PBE predicts that anti-K2NiF4-type Sr₄P₂O has a crystal density of 3.81 g/cm3, a decomposition energy (negative if stable) of -16 meV atom⁻¹ and an atomisation energy per atom of 3.92 eV per atom.
PBE gives KAg₂InSb₂ in P2₁/m a crystal density of 5.68 g/cm3, a decomposition energy (negative if stable) of 79 meV atom⁻¹, an atomisation energy per atom of 2.40 eV per atom and a total DOS at the Fermi energy of 0.27 per eV per atom.